DFT results

With r2SCAN+rVV10, averaged at 300 K, we obtain for strontium zinc oxide (Pnma) a mean hole mass of 2.17 mₑ.
With r2SCAN+rVV10, averaged at 300 K, we obtain for zincblende magnesium selenide a mean hole mass of 1.29 mₑ.
Calculations on HoMnO₄ (I4₁/amd) with r2SCAN+rVV10, without spin-orbit coupling, averaged at 300 K, over all directions yield a mean hole mass of 4.41 mₑ.
Calculations on Sr₂FeSbO₆ (C2/m) with r2SCAN+rVV10, without spin-orbit coupling, averaged at 300 K, over all directions yield a mean hole mass of 0.84 mₑ.
With r2SCAN+rVV10, averaged at 300 K, we obtain for CaLaMgTaO₆ (P2₁) a mean hole mass of 6.26 mₑ.
With r2SCAN+rVV10, without spin-orbit coupling, averaged at 300 K, over all directions, we obtain for Mg₂ZnS₃ (Cmc2₁) a mean hole mass of 1.41 mₑ.
With r2SCAN+rVV10, without spin-orbit coupling, averaged at 300 K, over all directions, we obtain for BaSr₂Y₂Cu₂PtO₁₀ (Cm) a mean hole mass of 5.83 mₑ.
With r2SCAN+rVV10, without spin-orbit coupling, averaged at 300 K, over all directions, we obtain for Ba₃MoO₆ (R3̄) a mean hole mass of 7.80 mₑ.
Calculations on TiGeO₄ (Cmmm) with a calculation of effective masses (r2SCAN on HSE06's structure, without spin-orbit coupling) yield a mean hole mass of 1.71 mₑ, a hole mass in the lightest direction of 1.38 mₑ, a hole mass in the heaviest direction of 2.39 mₑ, a density-of-states mass of the holes of 1.73 mₑ, a holes' distance to the next band at their edge of 0.67 eV and a holes' least distance to the next band, among the states near their edge of 0.63 eV.
Calculations on wolframite-type scandium tantalate with r2SCAN+rVV10, averaged at 300 K yield a mean hole mass of 3.46 mₑ.
Calculations on TlScS₂ (R3̄m) with r2SCAN, averaged at 300 K, over all directions yield a mean hole mass of 0.36 mₑ.
Calculations on Ag₂MgSiS₄ (I4̄2m) with r2SCAN, averaged at 300 K, over all directions yield a mean hole mass of 1.44 mₑ.
Calculations on GaSiO₃ (C2/c) with r2SCAN+rVV10, averaged at 300 K yield a mean hole mass of 3.51 mₑ.
Calculations on perovskite HoVO₃ with r2SCAN+rVV10, without spin-orbit coupling, averaged at 300 K, over all directions yield a mean hole mass of 6.90 mₑ.
Calculations on ZnTiNb₂O₈ (P2) with r2SCAN+rVV10, averaged at 300 K yield a mean hole mass of 3.69 mₑ.
Calculations on Sr₁₆Rh₈Ta₇SbO₄₈ (I4/m) with r2SCAN, without spin-orbit coupling, averaged at 300 K, over all directions yield a mean hole mass of 2.46 mₑ.